Simulation summary

## H atom elimination from SbHF upon gas-phase electron capture to leave the SbF⁻ anion
r²SCAN-D4//ωB97X-D3(BJ) results
remark: not checked against measurements
thermochemical threshold E_th(0 K): 1.30 eV

## amorphous In-Ga-Zn oxide (In:Ga:Zn = 4:2:3), In atom (bonded to 6 O at 2.15 to 2.25 Å), defect-free, quenched sample 3
r²SCAN with semicore states results
remark: such values missed their lab check, which had only other elements; a learned potential made the glass; the sign means little, as η is near 1
¹¹⁵In C_Q: 102 MHz

## scission of AlH(CH3)2* into Al(CH3)2* and H* on γ-TiAl(110) terminated by Al
rev-vdW-DF2 results
remark: this method missed its lab check; further bonds break past the saddle
activation energy from the adsorbed reactant: 0.04 eV
transition-state energy referenced to the vapour-phase reactant: -1.55 eV

## RhSi (rhodium silicide) (Pnma), O atoms randomly occupying interstitial sites, c = 3.0/100 per lattice site
r²SCAN on PBEsol geometries results
remark: many defects may have changed form on relaxing
g(E_F), electronic density of states per atom at the Fermi level: 0.30 states/(eV atom)

## Cu(111) surface with an adatom, reaction CuCl2* + PMe3(g) → CuCl2(PMe3)* at the added Cu atom (originally bonded to 3 Cu), 1.37 nm² supercell
rev-vdW-DF2//r²SCAN+rVV10 results
remark: not checked against measurements; a ligand lies nearer to the terrace than to the adatom; a state may be metastable
reaction energy for uptake of the ligand: -1.46 eV

## dehydrated amorphous SiO2 with strained, exposed Si sites and 1.4 free OH/nm², surface O atom (bonded to H and Si; donating an H bond to O; 0.8 Å below the adsorbate-free surface's top heavy atom) beside reacted tBuCOOH (split into C5H9O2 (on Si) and H (on O)), θ = 0.69 nm⁻²
HSE06 ΔSCF on r²SCAN+rVV10 geometries results
remark: its lab check passed, but had no case like this; one small patch, and a learned potential made the glass; the surface is metastable, as it has a lower form; other products may be lower
E_B(O 1s) (adsorbate-free surface E_vac = 0, calibrated to one experimental line): 537.99 eV
O 1s relative binding energy (substrate line set to zero): -0.17 eV

## the gas-phase dissociative ionization e⁻ + MoO2(NH2) → MoO2 + NH2⁺ + 2 e⁻
CCSD(T)//ωB97X-D3(BJ) results
remark: not checked against measurements; some of this molecule's thresholds have a large triples correction
thermochemical threshold E_th(0 K): 15.38 eV

## zinc-blende GaP (F-43m), Ti on Ga's site, in its lowest form at each charge
r²SCAN results
remark: not checked against measurements
one third of the trace of the isotropic elastic dipole tensor, Tr(P)/3, in the +1 charge state with the Fermi energy at the valence-band edge (positive if the defect expands the lattice): 3.3 eV

## monoclinic HfO2, As substituting for O (As_{O}), O sublattice position coordinated by 3 Hf atoms, mean separation 2.08 Å, total spin magnetization 0 μB (charge state +7), 1 μB (charge state +6)
DD-r²SCAN + one-dimensional multiphonon theory with HSE06 coupling results
remark: it has rearranged away from the named sites; one charge is never the lowest (negative U); an unsure charge correction; the carrier changes its orbital on the way; one vibration describes it poorly; from an extrapolated curve; other routes probably dominate; such values missed their lab check badly, and real capture can be far faster
electron capture cross section by direct multiphonon emission at 300 K for the defect in charge state +7: 9.3e-17 cm²

## rock-salt TaC (Fm-3m), O migration by the vacancy mechanism, path: the lowest for long-range travel, on C's site, paired with a vacancy of C
PBEsol results
remark: a rival form or path lies close; not checked against measurements
activation energy for migration under hydrostatic strain, volume change -1.5%: 3.423 eV
activation energy for migration under hydrostatic strain, volume change +1.5%: 3.066 eV
migration energy at -2% biaxial strain in the (001) plane for the most favorable orientation: 3.325 eV
migration energy at +2% biaxial strain in the (001) plane for the most favorable orientation: 2.651 eV
lowest migration barrier over all orientations with uniaxial stress along [100] giving -1% strain: 3.271 eV
lowest migration barrier over all orientations with uniaxial stress along [100] giving +1% strain: 3.072 eV

## Si2Cl6 on pristine cubic (bixbyite) Y2O3(111), non-dissociative adsorption, θ = 0.52 nm⁻²
r²SCAN+rVV10 results
remark: at best metastable, as a reacted form is lower in r2SCAN+rVV10
surface distortion energy: 1.59 eV
adsorbate deformation energy: 3.61 eV
interaction energy of adsorbate and substrate frozen in their adsorbed geometries: -7.65 eV
nonlocal dispersion contribution to the adsorption energy: -0.61 eV

## 4H-SiC, Cl substituting for C paired with interstitial H (Cl_{C}–H_{i}), 4H polytype, charge +1, spin 1/2, on the quasi-cubic site of C, about C1 symmetry, nucleus: Si with 4 C at 1.87 to 1.90 Å, 3.31 Å from the atom with the most spin
r²SCAN on HSE06 geometries results
atomic spin population (Voronoi partitioning): 0.019 electrons

## aluminum–silicon co-doped tetragonal ZrO2 (P42/nmc), on 6.25% and 3.12% of cation sites respectively, with 1.56% of O sites vacant as compensation, zero pressure, one Zr29Al2SiO63 SQS
HSE06 results
remark: not checked against measurements; the tetragonal cell is distorted, and is tetragonal only on average; the cell is held, and may deform if free
average ion-clamped dielectric constant ε_∞: 4.55

## gas-phase ion-pair formation e⁻ + In(O)Me → InO⁻ + CH3⁺ + e⁻
ωB97M-V//ωB97X-D3(BJ) results
remark: not checked against measurements
thermochemical threshold E_th(0 K): 9.79 eV

## pristine Ru(0001), ordered monolayer of the phosphonic acid C6H7O3P (R-PO(OH)2 → RPO3H* + ½ H2, R = phenyl), molecular coverage 3.97 nm⁻², 2 per periodic cell
optB88-vdW on rev-vdW-DF2 geometries results
remark: not checked against measurements
monolayer formation energy per molecule from the uncoated substrate and the vapor (negative values favorable): -2.63 eV

## gas-phase dissociative electron attachment e⁻ + GaMeBr → GaBr + CH3⁻
PBE0-D3(BJ)//ωB97X-D3(BJ) results
remark: not checked against measurements
thermochemical threshold E_th(0 K): 1.00 eV

## otherwise H-covered GaN(0001)-2×2 with N adatoms, reaction CH3* → CH3(g) (desorption of a radical) at a surface N adatom, a neighbouring Ga bears H, 1.05 nm² cell
rev-vdW-DF2//r²SCAN+rVV10 results
remark: not checked against measurements
E_desorption: 4.01 eV

## single interstitial Al atom in a-SiBCN:H with 8% H, +1 charge state, Fermi level at the middle of the gap, averaged over supercells using the most stable site in each
DD-PBE0 on r²SCAN geometries results
remark: not checked against measurements; the glass is a bond-switching model; the guest binds to a flaw of the glass in some cells; the glass settled further in some cells
solution energy relative to a free aluminum atom: -5.75 eV

## clean RuAl(110), N atom (bonded to N, and to Ru of the surface) of intact adsorbed N2, θ = 1.00 nm⁻²
r²SCAN on r²SCAN+rVV10 geometries results
ground-state q_Bader(N): -0.55 e
Bader charge of N with the core hole (hole charge included): -0.83 e
ΔN_Bader of the adsorbate (core-hole state minus ground state, overestimates charge transfer): 0.91

## surface reaction cyclo[CH(SiH2)CHCHCHCH](ads) → Cp(ads) + SiH2(ads) on Si-terminated hexagonal MoSi2(10-11)
optB88-vdW//rev-vdW-DF2 results
remark: the same calculation in rev-vdW-DF2 missed its lab check; no saddle was found on the path
maximum energy along the proposed reaction path, relative to the adsorbed reactant: 0.70 eV

## tungstenite (WS2) (P6_3/mmc), interstitial B (B_{i})
r²SCAN+rVV10 results
closest boron–sulfur distance, charge state +1: 1.66 Å
closest boron–sulfur distance, charge state 0: 1.68 Å
closest boron–sulfur distance, charge state -1: 1.71 Å

## Ti(OiPr)4 adsorbed on β-Si3N4(0001) with 6.0 OH and 6.0 NH per nm², non-dissociative adsorption, θ = 0.67 nm⁻²
r²SCAN+rVV10 results
remark: the surface is metastable, as it has a lower form
shortest H-bond distance r(H···O), surface-donated: 1.80 Å
maximum change in Ti–O bond length upon adsorption: -0.033 Å
maximum change in C–O bond length upon adsorption: 0.023 Å

## gaseous Mn(CO)4, name: tetracarbonylmanganese
ωB97M-V without VV10//ωB97X-D3(BJ) results
remark: a ground state's spin is unsure
total dipole moment: 0.01 D

## gas-phase dissociative electron attachment e⁻ + TiCl4(SMe2) → TiCl3(SMe2)⁻ + Cl
B2GP-PLYP-D3(BJ)//ωB97X-D3(BJ) results
remark: not checked against measurements
thermochemical threshold E_th(0 K): 1.89 eV